* BiMg14Sb in P-6m2: r2SCAN ρλ product along the least favorable axis 21.0 ×10⁻¹⁶ Ω m²
* Fe6Hf5Ta in Cmmm: r2SCAN ρλ product along the least favorable axis 27.6 ×10⁻¹⁶ Ω m²
* Ti2NbFe5B2 in P4/mbm: r2SCAN ρλ product along the least favorable axis 34.8 ×10⁻¹⁶ Ω m²
* Al3Au8Sr3 in C2/m: r2SCAN ρλ product along the least favorable axis 28.4 ×10⁻¹⁶ Ω m²